DFT results

A pair made of a nitrogen dopant on an oxygen site and an aluminum dopant on a zirconium site in baddeleyite (ZrO2) was studied in HSE06, where its pairing energy ((Al_Zr-N_O)^+3 formed from Al_Zr^-1 + N_O^+4, energy released on pairing) equals 2.92 eV and its pairing energy ((Al_Zr-N_O)^-2 formed from Al_Zr^-1 + N_O^-1, energy released on pairing) equals -0.31 eV.
Within HSE06, a pair made of hydrogen at an interstitial site and an aluminum dopant on a hafnium site in HfO2 [Pca21] (remark: the host may rearrange around Al_Hf(+1)) is found to have a pairing energy (Fermi level at the host's own trapped hole's level, energy released on pairing) of 0.12 eV.